When rhombohedral Li6UO6 in #166 (+2% strain applied along the [1-100] axis) is calculated with r2SCAN meta-GGA, the lowest optical phonon at the zone centre (negative if imaginary) is 52.85 cm⁻¹, the mean electronic relative permittivity is 3.036 and the long-wavelength refractive index (mean over directions) is 1.742.
When Ba4SrCdN2Bi2 in Cmmm is calculated with DFT (PBEsol), the lowest optical phonon at the zone centre (negative if imaginary) is 36.47 cm⁻¹.
We ran MACE-MPA-0 (machine-learned potential) on Zn3In2Se6 in R3 and found that its lowest optical phonon at the zone centre (negative if imaginary) is 43.64 cm⁻¹.
We ran DFT (PBEsol) on monoclinic Ca2Ru3O8 in #12 and found that its lowest optical phonon at the zone centre (negative if imaginary) is 118.7 cm⁻¹.
We ran optB88-vdW on hexagonal LaCuAl in #187 and found that its lowest optical phonon at the zone centre (negative if imaginary) is 114.6 cm⁻¹.
We ran DFT (PBEsol) on tetragonal YAuZn2Ge in #107 and found that its lowest optical phonon at the zone centre (negative if imaginary) is 68.94 cm⁻¹.
When C16H22Br6F2As2Sn in P-1 is calculated with SevenNet-l3i5+D3(BJ) (machine-learned potential), the lowest optical phonon at the zone centre (negative if imaginary) is 20.75 cm⁻¹.
We ran MACE-MPA-0 (machine-learned potential) on InPd2SnBi in C2/m and found that its lowest optical phonon at the zone centre (negative if imaginary) is 38.44 cm⁻¹.
We ran PET-MAD-S 1.6 (machine-learned potential) on tetragonal ScTa2Al4 in #139 and found that its lowest optical phonon at the zone centre (negative if imaginary) is 120.7 cm⁻¹.
When triclinic C22H19NOSe in #1 (external pressure of 1 GPa) is calculated with r2SCAN+D3(BJ), the lowest optical phonon at the zone centre (negative if imaginary) is 45.82 cm⁻¹.
When La2Zn5Sn3 in P-4m2 is calculated with DFT (PBEsol), the lowest optical phonon at the zone centre (negative if imaginary) is -34.24 cm⁻¹.
When rhombohedral RhNi3Cu3Al in #160 is calculated with MACE-MPA-0 (machine-learned potential), the lowest optical phonon at the zone centre (negative if imaginary) is 86.45 cm⁻¹.
We ran PET-OMAD-S+D3(BJ) (machine-learned potential) on Cs2HI in P4/mbm and found that its lowest optical phonon at the zone centre (negative if imaginary) is -45.75 cm⁻¹.
We ran DFT (PBEsol) on rock salt ScN in #225 ((001) biaxial strain, ε = -0.5%) and found that its lowest optical phonon at the zone centre (negative if imaginary) is 292.5 cm⁻¹.
We ran PET-OMat-S (machine-learned potential) on monoclinic ordered ZnS0.75Te0.25 in #6 and found that its lowest optical phonon at the zone centre (negative if imaginary) is 45.51 cm⁻¹.
We ran EAM (force field) on rhombohedral Zr6Mo in #148 and found that its lowest optical phonon at the zone centre (negative if imaginary) is 10.97 cm⁻¹.